We ran DFT (PBEsol) on Pd2Co2V3TiSi4 (Pm, no. 6) and found that its mean distance from Co to its 4 nearest neighbours is 2.266 Å and its mean distance from Pd to its 4 nearest neighbours is 2.386 Å.